DFT results

Crystal & Symmetry & Method & Heat of formation [eV/atom] & experiment \\
\hline
Zr2SiSe6 & P21/c & r2SCAN+rVV10 & -1.21 & - \\
Ga$_2$GeO$_5$ & No. 2 & DFT-r2SCAN & -1.96 & - \\
Ag$_3$ScGeO$_5$ & No. 14 & DFT-r2SCAN & -1.51 & - \\
Ti$_5$CuSn$_2$ & No. 140 & DFT-PBEsol & -0.30 & - \\
Ca$_2$LaMn$_2$FeO$_9$ & No. 165 & r2SCAN+U & -2.66 & - \\
Mg2Zn2SiN4 & P-1 & DFT-r2SCAN & -0.79 & - \\
VF4 & P21/c & DFT-r2SCAN & -3.11 & formation enthalpy = -1343 kJ/mol (298 K) \\
TlInSiF6 & Cmme & r2SCAN+rVV10 & -2.81 & - \\
Ni2Se3 & P63/mmc & r2SCAN+rVV10 & -0.30 & - \\
Bi$_2$IrTe$_5$ & No. 147 & r2SCAN+rVV10 & -0.21 & - \\
Cr$_2$SiOSe$_4$ & No. 4 & r2SCAN+rVV10 & -1.04 & - \\
NiAs$_2$S$_4$ & No. 11 & r2SCAN+rVV10 & -0.26 & - \\